Calculated properties

crystal & system & functional & remark & result \\
\hline
wurtzite AlN doped with Sc (25% of all cation sites), with the dopants restricted to alternating c-planes & stress-free, Al36Sc12N48 cell, single domain & DFT-LDA & - & piezoelectric constant e33 2.07 C/m²; piezoelectric constant e31 -0.68 C/m²; piezoelectric constant e15 -0.33 C/m²; piezoelectric constant e31,f of a clamped film -1.77 C/m² \\
wurtzite GaN with Zn on 16.7% of the cation sites and Zr on 16.7% of the cation sites & stress-free, one quasi-random Ga32Zn8Zr8N48 cell, single domain & DFT (PBEsol) & not checked against measurements & piezoelectric constant e33 1.82 C/m²; piezoelectric constant e31 -0.53 C/m²; piezoelectric constant e15 -0.28 C/m²; piezoelectric constant e31,f of a clamped film -1.33 C/m² \\
Sc/F co-substituted polar orthorhombic ZrO$_2$, Sc at 12.5% of the cation sublattice and F at 6.25% of the anion sublattice & stress-free, one quasi-random Zr28Sc4O60F4 cell, single domain, axis 1 the long one and 3 along the polarization as counted from fluorite & DFT (PBEsol) & not checked against measurements & piezoelectric constant e33 -1.25 C/m²; piezoelectric constant e31 -1.42 C/m²; piezoelectric constant e32 -1.61 C/m²; piezoelectric constant e15 -0.29 C/m²; piezoelectric constant e24 0.62 C/m² \\
wurtzite Al0.75Sc0.25N with Lu on 12.5% of the cation sites & stress-free, one quasi-random Al30Sc12Lu6N48 cell, single domain & r2SCAN+rVV10 & not checked against measurements & piezoelectric constant e33 2.64 C/m²; piezoelectric constant e31 -0.78 C/m²; piezoelectric constant e15 -0.24 C/m²; piezoelectric constant e31,f of a clamped film -2.54 C/m² \\
wurtzite AlN with Ca on 16.7% of the cation sites and Si on 16.7% of the cation sites & (0001) film at -2% biaxial strain, one quasi-random Al32Ca8Si8N48 cell, single domain & r2SCAN meta-GGA & not checked against measurements; functionals disagree widely & piezoelectric constant e33 0.29 C/m² \\
La-substituted wurtzite GaN (25% cation-site substitution) & stress-free, one quasi-random Ga36La12N48 cell, single domain & DFT (PBEsol) & not checked against measurements & piezoelectric constant e33 1.10 C/m²; piezoelectric constant e31 -0.77 C/m²; piezoelectric constant e15 -0.54 C/m²; piezoelectric constant e31,f of a clamped film -1.24 C/m² \\
wurtzite Al$_{0.75}$Sc$_{0.25}$N with 4.17% of the anions replaced by As & stress-free, one quasi-random Al36Sc12N46As2 cell, single domain & r2SCAN+rVV10 & not checked against measurements & piezoelectric constant e33 1.98 C/m²; piezoelectric constant e31 -0.61 C/m²; piezoelectric constant e15 -0.25 C/m²; piezoelectric constant e31,f of a clamped film -1.48 C/m² \\
B-substituted wurtzite GaN (16.7% cation-site substitution) & (0001) film at +3% biaxial strain, one quasi-random Ga40B8N48 cell, single domain & DFT (PBEsol) & not checked against measurements & piezoelectric constant e33 1.10 C/m²; piezoelectric constant e31 -0.03 C/m²; piezoelectric constant e15 -0.05 C/m²; piezoelectric constant e31,f of a clamped film -0.30 C/m² \\